* tetragonal In4Se3S3 [I41md]: r2SCAN+rVV10 cell volume per atom 25.0 Å³/atom
* tetragonal ZnAlMoO4 [P-4m2], (001) slab: r2SCAN ionization potential (IP) 3.83 eV
* monoclinic Li2FeCrO4 [C2/m]: HSE06 (remark: the magnetic order is undecided) magnetic moment 0.25 Bohr magnetons per atom
* monoclinic AgCuReCl6 [P21]: r2SCAN+rVV10 calculated bandgap 1.19 eV